Simulation summary

## film of ilmenite-type CaSnO<sub>3</sub>(0001) on hexagonal MoTe<sub>2</sub>(0001)
r2SCAN+rVV10 results
W<sub>sep</sub>: 0.341 J/m²
minimum interfacial distance: 3.21 Å
interface dipole potential: -0.578 eV